First-principles data

rSCAN run on AlIn3 (Pm-3m) (remark: doubtful: the cell and its end members may not have kept one structure) finished: mixing enthalpy (reference states: Al and In, both in space group Fm-3m) = 140.5 meV per atom